DFT results

| crystal | symmetry | case | method | D(E) averaged from about 0.2 eV below to about 0.2 eV above EF [states/eV per atom] | ⟨vF⟩ [10⁵ m/s] | uniaxial stress σ (positive in tension) [GPa] |
|---|---|---|---|---|---|---|
| Sn2GeSi | P3m1 | +3% [0001] uniaxial strain | LDA | 0.277 | 4.878 | 2.811 |